* amorphous SiO2 between W(110) electrodes with 1.8 more O per nm², model's 2 W atoms bonded to nine W, one O and one Si in the electrode in a stack: PBEsol on r²SCAN geometries (remark: atoms' shifts narrowly missed their lab check; one small model of the interface; the stack has a lower, rebuilt form) mean initial-state W 4f binding-energy shift (relative to the mean line inside the electrode) 0.13 eV, lowest initial-state W 4f binding-energy shift (relative to the mean line inside the electrode) 0.13 eV, highest initial-state W 4f binding-energy shift (relative to the mean line inside the electrode) 0.14 eV
* W(001)/o-Hf0.5Zr0.5O2/W(001) capacitor, model's 26 W atoms bonded to 14 W in the electrode in a stack: PBEsol on r²SCAN geometries (remark: atoms' shifts narrowly missed their lab check; one small model of the interface) mean initial-state W 4f binding-energy shift (relative to the mean line inside the electrode) 0.00 eV, lowest initial-state W 4f binding-energy shift (relative to the mean line inside the electrode) -0.06 eV, highest initial-state W 4f binding-energy shift (relative to the mean line inside the electrode) 0.06 eV
* monoclinic HfO2(010) between W(110) electrodes, model's 45 W atoms bonded to 14 W in the electrode in a stack: PBEsol on r²SCAN geometries (remark: atoms' shifts narrowly missed their lab check; one small model of the interface) mean initial-state W 4f binding-energy shift (relative to the mean line inside the electrode) -0.01 eV, lowest initial-state W 4f binding-energy shift (relative to the mean line inside the electrode) -0.09 eV, highest initial-state W 4f binding-energy shift (relative to the mean line inside the electrode) 0.08 eV
* a-Al2O3 between two W(110) contacts (6.2 extra O/nm²), model's 4 W atoms bonded to nine W and one O in the electrode in a stack: PBEsol on r²SCAN geometries (remark: atoms' shifts narrowly missed their lab check; one small model of the interface; the stack has a lower, rebuilt form) mean initial-state W 4f binding-energy shift (relative to the mean line inside the electrode) -0.01 eV, lowest initial-state W 4f binding-energy shift (relative to the mean line inside the electrode) -0.13 eV, highest initial-state W 4f binding-energy shift (relative to the mean line inside the electrode) 0.14 eV